Simulation summary

With r²SCAN+rVV10, we obtain for the etch step F2(g) → F (on a further Si) + F (on the site's neighbour Si and the site's own Si), with the surface's Si-Si (the named bond) parted (the first reaction of F2 near the Si-Si back bond of (*Si)2(*SiF)SiF; biaxially strained by -2%) on Si(100)-(2×1), with one F on each dimer atom (1.14 nm² cell) (remark: its k-points omit Γ, so the gap may be too wide) an energy of the highest occupied state of the initial slab, referenced to vacuum of -6.62 eV and a slab conduction band minimum (CBM) including surface states, relative to vacuum, before reaction of -5.21 eV.